Task: estimate the r2SCAN result for Al on Si's site with added H near the interface of nitrided SiO2 on the polar faces of 4H-SiC (nitrided SiO₂/4H-SiC interface 1 (Si face, (0001)), 0.5 Å into the 4H-SiC) (remark: one site in one model; its depth differs with its charge; not checked against measurements).
Answer: binding energy of H (positive for bound) referenced to the H interstitial 4.9 Å deep in 4H-SiC, EF at the valence-band maximum of 4H-SiC 2.91 eV and binding energy of H (positive for bound) referenced to the H interstitial 4.9 Å deep in 4H-SiC, EF at midgap of 4H-SiC 2.91 eV